Computed values

Within DD-r2SCAN, the gallium-carbon pair (Ga_Si–C_i) in Si (silicon) (net magnetization 1 μB (q = 0), 0 μB (q = -1), metastable geometry for q = 0) (remark: such values missed their lab check) is found to have a vertical optical emission energy, conduction band to defect, charge 0 before capture of 0.37 eV, an E_opt (vertical), electron photoionization to the conduction band from charge -1 of 0.58 eV, a vertical emission energy for radiative capture of a hole by the defect in charge state -1 of 0.57 eV and a vertical excitation energy from the VBM to the defect level, initial charge state 0 of 0.78 eV. An H atom (of a hydroxyl; nearest O at 0.972 and 2.12 Å; its O has Ga at 1.92 Å (which has 5 O), Ga at 1.99 Å (6 O)) at interstitial H (charge -1; as a hydroxyl; nearest metals Ga at 2.3 Å, Ga at 2.5 Å, Ga at 2.6 Å, Ga at 2.9 Å and Ga at 3.2 Å) in amorphous Ga2O3 was studied in HSE06 on r2SCAN geometries (remark: such values missed their lab check, which had only other elements; a learned potential made the glass; metals trap two of the electrons, and in HSE06 such forms are almost never as stable as charge +1; includes a lasting rearrangement of the glass), where its nuclear quadrupole coupling constant C_Q of ²H equals 0.277 MHz and its quadrupolar asymmetry parameter ηQ equals 0.06. A C atom (in C13H17HfO4; bonded to 3 C and Hf) of the adsorbed product of the step O-Hf(MeCp)2(OMe)* + O3 → O-Hf(MeCp)(OMe)(MeCpO3)* (earlier: Hf(MeCp)2Me(OMe) binds at O-H and loses Me as CH4) on α-cristobalite SiO2(101) with 4.9 single silanols per nm² (coverage 0.61 per nm²) was studied in r2SCAN+rVV10 (remark: the product may have lower forms), where its shortest C–C bond length equals 1.42 Å, its longest C–C bond length equals 1.49 Å, its r(C-Hf) equals 2.52 Å and its z coordinate relative to the highest non-hydrogen atom of the slab without adsorbate equals 2.3 Å. Within PBE0-D3(BJ)/SMD//B3LYP-D4, the aqueous cleavage of the Si-C bond of Si(OH)3-CH2Cl (a cluster model of a low-k film, as made or after a plasma) by F⁻ (3 further explicit waters, etchant at 1 mol/L, associative path) (remark: this method missed its lab check) is found to have a Gibbs free energy barrier at 25 °C (largest rise from the reactants or any preceding minimum) of 126.0 kJ/mol and a log10 of the pseudo-first-order Eyring rate constant per bond in s⁻¹ at 25 °C and 1 mol/L etchant of -9.3. The band of the symmetric Si-C stretch of CH3 bonded to Si (mixed with the rock of CH3 bonded to Si; 2 modes per cell) at the reacting site after the step N-H* + SiMe3(NMe2) → N-SiMe2(NMe2)* + CH4 on (0001)-oriented β-Si3N4 with 6.0 NH2 and 6.0 NH surface species per nm² (cell area 1.5 nm²) was studied in PBEsol (remark: such values missed their lab check in r2SCAN+rVV10; the product may have lower forms), where its harmonic vibrational frequency (intensity-weighted average) equals 673 cm⁻¹. a rearranged form of bare C54-TiSi2(001), after adsorbing 0.6 H per nm² (1.57 nm² surface cell) was studied in r2SCAN+rVV10 (remark: from a provisional projection), where its mean H-Ti ICOHP (added H bonded to 1 Si and 1 Ti) equals -0.87 eV, its mean H-Ti bond order ICOBI (added H bonded to 1 Si and 1 Ti) equals 0.14, its mean H-Si ICOHP (added H bonded to 1 Si and 1 Ti) equals -5.10 eV and its mean H-Si bond order ICOBI (added H bonded to 1 Si and 1 Ti) equals 0.69. the gas-phase reaction AsMe2(nPr) → AsMe2 + nPr was studied in r2SCAN-D4//PBE0-D3(BJ), where its bond dissociation enthalpy, ΔH_298 equals 237.6 kJ/mol. Within r2SCAN + Boltzmann transport with a constant mean free path, tetragonal Cs5Hg19 in No. 87 (r2SCAN-relaxed structure) (remark: this method missed its lab check) is found to have an effective carrier density derived from the magnitude of the averaged Hall coefficient at 295 K of 0.233 ×10²² cm⁻³ and a carrier Hall mobility normalised to a mean free path of 1 nm at 295 K of 5.93 cm²/Vs.